DFT results

Within DFT-r2SCAN, Au on Si's site in 3C-SiC (F-43m) (neutral, 3 unpaired electrons) is found to have an interatomic separation r(Au-C) for the 4 C atoms closest to Au of 2.13 Å and a radial force constant k_r between Au and each of its 4 nearest C neighbours of 6.2 eV/Å². A Hf atom (in Cl2Hf; bonded to 2 Cl, and to 4 O of the surface) of the adsorbed product of the step HfCl3* → HfCl2* + Cl* (earlier: HfCl4 dissociates at its bond to Cl) on bare TiO2 anatase (101) surface (coverage 0.86 per nm²) was studied in HSE06 ΔSCF on r2SCAN+rVV10 geometries (remark: its lab check passed, but had no case like this; its calibration, in a metal, may not carry over; the product may have lower forms; less sure for a transition metal in a compound), where its Hf 4f7/2 BE (vs. E_vac of the adsorbate-free surface, one-point calibration to experiment) equals 22.28 eV. Within DD-r2SCAN, a substitutional vanadium impurity at the Si site in low quartz (SiO2) (net spin 1 μB at charge 0 and 2 μB at charge -1) (remark: such values missed their lab check) is found to have a Franck–Condon energy E_FC in final charge state 0, from the ground-state geometry of initial charge state -1 of 1.45 eV, a Huang–Rhys factor for lattice relaxation after the charge-state change -1 → 0, evaluated in charge state 0 of 26, an effective phonon frequency ħΩ for charge state 0 in the 0/-1 configuration coordinate diagram of 48 meV, a Franck–Condon energy E_FC in final charge state -1, from the ground-state geometry of initial charge state 0 of 1.45 eV, a Huang–Rhys factor for lattice relaxation after the charge-state change 0 → -1, evaluated in charge state -1 of 28 and an effective phonon frequency ħΩ for charge state -1 in the 0/-1 configuration coordinate diagram of 44 meV. Within transition-state theory on optB88-vdW//r2SCAN+rVV10, the reaction Ru(dmbd)(CO)3 → Ru(dmbd)(CO)2* + CO* (Ru(dmbd)(CO)3 = tricarbonyl(2,3-dimethylbutadiene)ruthenium) at a full inhibitor layer of butanethiol (bound by BuSH → C4H9S* + ½ H2; 6.1 per nm²) on bare copper(111) (1.48 nm² cell, gas at 10 Pa) (remark: not checked against measurements; a surface atom is drawn up, over an unknown barrier; from a constrained structure, not a true saddle; the final products' energy is unknown; with estimated vibrations) is found to have a log10(net TOF / s⁻¹) at 150 °C, without competing reactions of -49.9, a log10(net TOF / s⁻¹) at 250 °C, without competing reactions of -41.1 and a log10(net TOF / s⁻¹) at 350 °C, without competing reactions of -35.0. thiophene adsorbed on bare Rh(111) (coverage 1.01 per nm², intact) was studied in r2SCAN+rVV10 (remark: this method missed its lab check; at best metastable, as a reacted form is lower in r2SCAN+rVV10), where its ΔE_ads (negative means binding) equals -2.99 eV. Within scalar-relativistic Hartree-Fock, the technetium–silver neutral-atom pair in isolation (lowest electronic state found, head-on collision, by centre-of-mass energy) (remark: not checked against measurements) is found to have a distance of closest approach at 1 eV of 2.270 Å, a distance of closest approach at 3 eV of 2.067 Å, a distance of closest approach at 10 eV of 1.776 Å, a distance of closest approach at 30 eV of 1.484 Å, a distance of closest approach at 100 eV of 1.168 Å and a distance of closest approach at 300 eV of 0.925 Å. Within r2SCAN ΔSCF on HSE06 geometries, an O atom (bonded to 2 Al at 1.67 to 1.68 Å with an angle of 150°; 3.3 Å into the amorphous Al2SiO5 from the interface at the Ga face (0001) of GaN) in a stack of Al2SiO5/GaN(0001) stack (remark: atoms' shifts narrowly missed their lab check; one small model of the interface) is found to have a ΔBE(O 1s) vs. the amorphous Al2SiO5 interior mean of -1.61 eV. Within ωB97X-D3(BJ), the transition structure for formation of SiHCl(CH3)2 and BH2CH3 via gas-phase ligand exchange of SiCl(CH3)3 with BH3 (singlet path) is found to have a modulus of the imaginary frequency ω‡ of 152 1/cm, a bond length d_Si–B of the additional bond between the two reacting species of 2.22 Å, a MBO(Si–B) for the additional bond between reactants 1 and 2 of 0.33 and a Hirshfeld group charge Q of the atoms originating from the first reactant of 0.21 e. a lone Cs atom on free-standing graphene with a triangular tetravacancy (central C and its three neighbours missing) singly H-terminated at its 6 rim sites was studied in r2SCAN+rVV10 (remark: not checked against measurements), where its penetration barrier through the sheet from the landing site equals 3.24 eV. The reaction O-H* + MoCl5 → O-MoCl4* + HCl at a full inhibitor layer of bis(dimethylamino)dimethylsilane (bound by SiMe2(NMe2)2 + H* → SiC4H12N* + C2H7N; 3.1 per nm²), less one molecule per cell, on amorphous Ta2O5 surface bearing 4.7 OH groups per nm² (1.27 nm² cell) was studied in rev-vdW-DF2//r2SCAN+rVV10 (remark: not checked against measurements; an unconfirmed saddle; one patch of a glass that a learned potential made; other bonds change too; the slab has a lower form), where its transition-state level, with the zero of energy at the separated reactants equals -0.41 eV and its inhibitor-induced shift in transition-state energy (inhibited minus uninhibited surface, each at its best site) equals 1.53 eV. Lu2Pd2Pb (P4/mbm) (r2SCAN structure) was studied in r2SCAN + SOC + Boltzmann transport with a constant relaxation time (remark: the same calculation in r2SCAN missed its lab check on Hall coefficients for a constant mean free path), where its ordinary Hall coefficient R_0 at 295 K in a weak field parallel to a (negative for electron-like carriers) equals 1.59 ×10⁻¹⁰ m³/C, its ordinary weak-field Hall coefficient at 295 K with the field along the c axis (negative for electron-like carriers) equals -2.49 ×10⁻¹⁰ m³/C and its orientation-averaged normal Hall coefficient at 295 K (low field, negative for n-type conduction) equals 0.232 ×10⁻¹⁰ m³/C. P_O in monoclinic HfO2 (P21/c) (on the O site with 3 Hf neighbours at a mean 2.08 Å, net spin 1 μB at charge +6 and 0 μB at charge +5, in a metastable form at charge +5) was studied in DFT-HSE06 (remark: it has rearranged away from the named sites; one charge is never the lowest (negative U); an unsure charge correction; one vibration describes it poorly; such values missed their lab check), where its Huang–Rhys factor for lattice relaxation after the charge-state change +5 → +6, evaluated in charge state +6 equals 49, its effective phonon frequency ħΩ for charge state +6 in the +6/+5 configuration coordinate diagram equals 40 meV, its Huang–Rhys factor for lattice relaxation after the charge-state change +6 → +5, evaluated in charge state +5 equals 72, its effective phonon frequency ħΩ for charge state +5 in the +6/+5 configuration coordinate diagram equals 28 meV and its PL FWHM (0 K, electron capture, initial charge +6) equals 0.44 eV.